Computed values

crystal & case & theory & remark & activation energy relative to the separately adsorbed reactants [eV] \\
\hline
reaction Ir(C2H4)2(Cp)* + O* → Ir(C2H4)2* + cyclo[CH(O)CHCHCHCH]* on Ir(111) precovered with 5.0 O per nm² & surface cell area 1.61 nm² & r2SCAN+rVV10//rev-vdW-DF2 & the same calculation in rev-vdW-DF2 missed its lab check on clean surfaces' barriers; the path may rise further; only an estimate, as no saddle converged & 1.61 \\
reaction Rh(EtCp)(cod)* + O* → Rh(cyclo[CCH2CH2CHCHCH2CH2CH])(EtCp)* + OH* on Rh(211) precovered with 7.9 O per nm² & 1.78 nm² cell, cod: 1,5-cyclooctadiene & RPBE//rev-vdW-DF2 & the layer rearranges into a higher form than its reference, and a lower one may exist; the barrier may be too high, as the path starts above the reactants' lowest state; the surface itself rearranges & 2.06 \\
the reaction Al(CH3)3* + MoF5* → Al(CH3)3F* + MoF4* on Mo(110) & - & r2SCAN+rVV10//rev-vdW-DF2 & the same calculation in rev-vdW-DF2 missed its lab check; only an estimate, as no saddle converged; further bonds break past the saddle & 0.91 \\